Computed values

Within PBEsol, T′-phase La$_2$CuO$_4$ (+1.6% biaxial strain in the (100) plane, other dimensions held) is found to have a density of states N(E) averaged over approximately E$_F$ ± 0.2 eV of 0.120 states/eV per atom, an E$_{strain}$ of 5.836 meV atom⁻¹ and an average in-plane stress (tensile positive) of 4.454 GPa.

ordered Mo$_2$Si$_{0.5}$Ge$_{0.5}$ [Pmc2$_1$, no. 26] was studied in PBEsol, where its lowest zone-center optical phonon frequency (negative if imaginary) equals 70.22 cm-1.